Computed values

Ag2S2O7 (space group P-1) | r2SCAN meta-GGA | bulk over shear modulus: 3.98 | longitudinal sound speed: 3.52 km/s | transverse sound speed: 1.53 km/s | mean sound speed: 1.72 km/s | Debye temperature: 218 K | minimum lattice thermal conductivity: 0.66 W/(m K)